Ti5Ag4 [I4/mmm]; DFT (r2SCAN); compression modulus 113 GPa
Bi3Se4 [R-3m], (0001) surface; r2SCAN+rVV10; γ$_{surf}$ 0.16 J m-2